| crystal | system | method | remark | result |
|---|---|---|---|---|
| the reaction Mo(C6H6)2* → Mo(C6H6)* + C6H6* on Mo(110) precovered with 11.4 O per nm² | 1.75 nm² cell | r2SCAN+rVV10//rev-vdW-DF2 | the same calculation in rev-vdW-DF2 missed its lab check on clean surfaces' barriers; includes a transfer of charge that depends on the cell, and is probably overstated; the layer has a lower arrangement that the search missed; the path may rise further; only an estimate, as no saddle converged | activation energy from the adsorbed reactant 0.63 eV |
| N2O(ads) → NO(ads) + N(ads) on Ru(0001) with 1.3 nm⁻² of preadsorbed 1,5-cyclooctadiene | 1.59 nm² cell, cod: 1,5-cyclooctadiene | optB88-vdW//rev-vdW-DF2 | the same calculation in rev-vdW-DF2 missed its lab check on clean surfaces' barriers | activation energy from the adsorbed reactant 0.11 eV; reverse reaction barrier with respect to separately adsorbed products 2.29 eV; transition-state energy relative to the gas-phase reactant -1.32 eV |
| dissociation of adsorbed CH3OH into adsorbed CH2OH and H on Rh(111) at an EtCp precoverage of 1.9 nm⁻² | cell cross-section 1.57 nm^2 | RPBE//rev-vdW-DF2 | - | activation energy from the adsorbed reactant 1.19 eV; reverse reaction barrier with respect to separately adsorbed products 0.94 eV; transition-state energy relative to the gas-phase reactant 1.21 eV |
| CH2CCH(CH2)O* dissociation to CH2CH(O)CCH* + H* at the (100) surface of iridium | - | RPBE//rev-vdW-DF2 | - | activation energy from the adsorbed reactant 0.50 eV |